crystal & symmetry & system & method & bulk modulus [GPa] \\
\hline
LaIrO₃ & Cmcm, no. 63 & - & r²SCAN & 205 \\
NP-LaPtSn & - & - & GGA-PBE & 92 \\
TiNbS2 & P-3m1 & - & GGA-PBE & 160 \\
KNa₃P₆ & Fmm2, no. 42 & - & r2SCAN+rVV10 & 26 \\
ReIr & Pmma & - & GGA-PBE & 374 \\
Tc₂OsC & P3̄m1, no. 164 & - & r²SCAN & 382 \\
CsLiZrSe₃ & Cmcm, no. 63 & without spin polarization & r²SCAN & 32 \\
KBiAs & C2/m, no. 12 & - & r2SCAN+rVV10 & 21 \\